With r2SCAN+rVV10, we obtain for the etch step (*N)2(*NH)SiH + HCl(g) → (*N)2SiHCl···*NH2 (HCl adding across the Si-N back bond (to *NH)) on β-Si3N4(0001) with 6.0 Si-H and 6.0 NH per nm² (1.50 nm² cell) (remark: not checked against measurements) a pre-reaction adsorption energy (negative = favorable) of -0.31 eV.
Calculations on the reaction ZnEt2 → ZnEt* + Et* (dissociative adsorption) on InAs(110) clean surface (1.57 nm² cell) with RPBE//r2SCAN+rVV10 (remark: not checked against measurements) yield an adsorption energy prior to reaction, negative for binding of 0.42 eV, a reaction energy relative to the separated reactants of -0.10 eV and a reaction energy relative to the separated reactants, product at the best site found of -0.13 eV.
With r2SCAN+rVV10, we obtain for the reaction Ge-O-H* + ZnEt2 → Ge-O-ZnEt* + C2H6 (next cycle's ligand exchange; following O-H* + GeCl4 → O-GeCl3* + HCl and then O-GeCl3* + H2O → O-GeCl2(OH)* + HCl and then O-GeCl2(OH)* + H2O → O-GeCl(OH)2* + HCl and then O-GeCl(OH)2* + H2O → O-Ge(OH)3* + HCl; the grafted Ge is bonded to one O of the surface) on α-cristobalite SiO2(101) with a single-silanol density of 4.9 nm⁻² (1.63 nm² cell) (remark: not checked against measurements) an adsorption energy prior to reaction (negative values indicate binding) of -0.81 eV and an overall reaction energy at the most favourable site found (isolated reactants → isolated products) of -1.61 eV.
With RPBE//r2SCAN+rVV10, we obtain for the reaction P(SiH3)3(g) → P(SiH3)2* + SiH3* (dissociative adsorption) at the two atoms of one dimer (bare Si and bare Si) on (001)-oriented Si with an otherwise Cl-saturated 2×1 surface reconstruction (2.36 nm² cell) (remark: not checked against measurements) an adsorption energy prior to reaction (negative values indicate binding) of 0.18 eV and a reaction energy relative to the separated reactants of -0.44 eV.